Calculated properties

* HfNb2VN4 (No. 156), neutral v_{N} (next to 3 Hf, 1 N and 3 V), 32-atom cell: r²SCAN average displacement of first-nearest-neighbor atoms away from the defect site -0.005 Å, largest atomic shift in the host crystal 0.123 Å
* Sc4SbTe3 (I4/mmm), neutral Te vacancy (site 1 of 2), 32-atom cell: GGA-PBEsol average displacement of first-nearest-neighbor atoms away from the defect site -0.017 Å, largest atomic shift in the host crystal 0.023 Å
* Cu3SiTe4 (No. 121), neutral V_{Te}, 32-atom cell: r²SCAN average displacement of first-nearest-neighbor atoms away from the defect site 0.413 Å, largest atomic shift in the host crystal 0.620 Å
* Mg2NiAu4 (I4/mmm), neutral Ni vacancy, 28-atom cell: r²SCAN average displacement of first-nearest-neighbor atoms away from the defect site -0.003 Å, largest atomic shift in the host crystal 0.069 Å
* NbSi4C5 (R3m), neutral Si-on-Nb antisite, 40-atom cell: r²SCAN average displacement of first-nearest-neighbor atoms away from the defect site -0.163 Å, largest atomic shift in the host crystal 0.228 Å
* K2NbRuO6 (No. 225), neutral V_{Ru}, 40-atom cell: r²SCAN average displacement of first-nearest-neighbor atoms away from the defect site 0.142 Å, largest atomic shift in the host crystal 0.148 Å
* YB (No. 63), neutral V_{Y}, 36-atom cell: r²SCAN average displacement of first-nearest-neighbor atoms away from the defect site 0.006 Å, largest atomic shift in the host crystal 0.203 Å
* cadmium hexafluorozirconate (No. 225), neutral Cd_{Zr}, 32-atom cell: r²SCAN average displacement of first-nearest-neighbor atoms away from the defect site 0.073 Å, largest atomic shift in the host crystal 0.073 Å